First-principles data

Compound  Symmetry  Case  Functional  Remark  Result
monoclinic BaCu10P4  C2/m, no. 12  N_i center  r2SCAN  -  single-atom nitrogen binding energy in the host -1.18 eV; volume occupied by a single inserted N atom 11.7 Å3; total magnetic moment of the cell with one extra N atom relative to the pristine cell 0.00 μ_B
Ba3Nb16O23  Cmmm  interstitial N  r2SCAN  -  single-atom nitrogen binding energy in the host 1.08 eV; volume occupied by a single inserted N atom 4.7 Å3; total magnetic moment of the cell with one extra N atom relative to the pristine cell 0.00 μ_B
orthorhombic gadolinium molybdate  -  N_i center  r2SCAN  -  single-atom nitrogen binding energy in the host -3.31 eV; volume occupied by a single inserted N atom 3.2 Å3; total magnetic moment of the cell with one extra N atom relative to the pristine cell 1 μ_B
hcp Ni  P63/mmc  interstitial N  r2SCAN  -  single-atom nitrogen binding energy in the host -0.50 eV; volume occupied by a single inserted N atom 7.4 Å3; total magnetic moment of the cell with one extra N atom relative to the pristine cell -2 μ_B
orthorhombic Ba2Sc2O5  Pbam, no. 55  N_i center  r2SCAN  -  single-atom nitrogen binding energy in the host -3.04 eV; volume occupied by a single inserted N atom 10.8 Å3; total magnetic moment of the cell with one extra N atom relative to the pristine cell 1 μ_B
cubic Hg3BeTe4  P-43m, no. 215  N_i center  r²SCAN+rVV10  -  single-atom nitrogen binding energy in the host -2.45 eV; volume occupied by a single inserted N atom 11.8 Å3; total magnetic moment of the cell with one extra N atom relative to the pristine cell 1 μ_B
hexagonal CoGa2Al6  P-62m, no. 189  N_i center  r2SCAN  -  single-atom nitrogen binding energy in the host 0.45 eV; volume occupied by a single inserted N atom 13.5 Å3; total magnetic moment of the cell with one extra N atom relative to the pristine cell 0.00 μ_B
rhombohedral Ta6V7  R-3m, no. 166  N_i center  r2SCAN  -  single-atom nitrogen binding energy in the host 2.07 eV; volume occupied by a single inserted N atom 6.3 Å3; total magnetic moment of the cell with one extra N atom relative to the pristine cell 0.00 μ_B
monoclinic Co5Ga  C2/m, no. 12  N_i center  r2SCAN  -  single-atom nitrogen binding energy in the host -0.72 eV; volume occupied by a single inserted N atom 3.3 Å3; total magnetic moment of the cell with one extra N atom relative to the pristine cell -2.41 μ_B
monoclinic Ni5Pt7  C2/m, no. 12  N_i center  r2SCAN  -  single-atom nitrogen binding energy in the host -1.13 eV; volume occupied by a single inserted N atom 8.7 Å3; total magnetic moment of the cell with one extra N atom relative to the pristine cell -3 μ_B
tetragonal Zr3Ge  P42/n, no. 86  N_i center  r2SCAN  -  single-atom nitrogen binding energy in the host 2.72 eV; volume occupied by a single inserted N atom 6.9 Å3; total magnetic moment of the cell with one extra N atom relative to the pristine cell 0.11 μ_B
rhombohedral Ba4HfO6  R-3c, no. 167  N_i center  r2SCAN  with one O atom pushed out of its site  single-atom nitrogen binding energy in the host -2.90 eV; volume occupied by a single inserted N atom 12.1 Å3
NdRuGe  P4/nmm  interstitial N  r2SCAN  4f moments left out  single-atom nitrogen binding energy in the host 0.87 eV; volume occupied by a single inserted N atom 10.9 Å3; total magnetic moment of the cell with one extra N atom relative to the pristine cell 0.00 μ_B
rhombohedral Mo3C2  R-3c, no. 167  N_i center  r2SCAN  -  single-atom nitrogen binding energy in the host -0.06 eV; volume occupied by a single inserted N atom 3.0 Å3; total magnetic moment of the cell with one extra N atom relative to the pristine cell 0.00 μ_B
fcc cobalt  -  N_i center  r2SCAN  -  single-atom nitrogen binding energy in the host -1.15 eV; volume occupied by a single inserted N atom 7.5 Å3; total magnetic moment of the cell with one extra N atom relative to the pristine cell -0.58 μ_B
monoclinic Y2PtGe  P21/m, no. 11  N_i center  r2SCAN  -  single-atom nitrogen binding energy in the host 0.84 eV; volume occupied by a single inserted N atom 9.6 Å3; total magnetic moment of the cell with one extra N atom relative to the pristine cell 0.00 μ_B
monoclinic Y2Zr2N3  C2/m, no. 12  N_i center  r2SCAN  -  single-atom nitrogen binding energy in the host 3.42 eV; volume occupied by a single inserted N atom -4.9 Å3; total magnetic moment of the cell with one extra N atom relative to the pristine cell 0.00 μ_B
cubic MgHg3Te4  P-43m, no. 215  N_i center  r²SCAN+rVV10  -  single-atom nitrogen binding energy in the host -2.96 eV; volume occupied by a single inserted N atom -14.7 Å3; total magnetic moment of the cell with one extra N atom relative to the pristine cell 1 μ_B
tetragonal PdCu3Ga8  P4/mmm, no. 123  N_i center  r2SCAN  -  single-atom nitrogen binding energy in the host -1.54 eV; volume occupied by a single inserted N atom 14.9 Å3; total magnetic moment of the cell with one extra N atom relative to the pristine cell 0.00 μ_B
orthorhombic Hg2CdTe2S  Cmc21, no. 36  N_i center  r²SCAN+rVV10  may include the filling of a band  single-atom nitrogen binding energy in the host -3.04 eV
orthorhombic Mg2Ag3Ga  Cmmm, no. 65  N_i center  r2SCAN  -  single-atom nitrogen binding energy in the host -0.47 eV; volume occupied by a single inserted N atom 7.5 Å3; total magnetic moment of the cell with one extra N atom relative to the pristine cell 0.00 μ_B
tetragonal Fe5GeB2  I4/mcm, no. 140  N_i center  r2SCAN  -  single-atom nitrogen binding energy in the host -2.04 eV; volume occupied by a single inserted N atom 7.9 Å3; total magnetic moment of the cell with one extra N atom relative to the pristine cell -0.75 μ_B
tetragonal BaNb7O9  P4/mmm, no. 123  N_i center  PBEsol  -  single-atom nitrogen binding energy in the host 1.17 eV; volume occupied by a single inserted N atom 4.4 Å3; total magnetic moment of the cell with one extra N atom relative to the pristine cell 0.00 μ_B
monoclinic gallium(III) sulfide  Cc, no. 9  N_i center  r2SCAN  -  single-atom nitrogen binding energy in the host -2.38 eV; volume occupied by a single inserted N atom 10.5 Å3; total magnetic moment of the cell with one extra N atom relative to the pristine cell 1 μ_B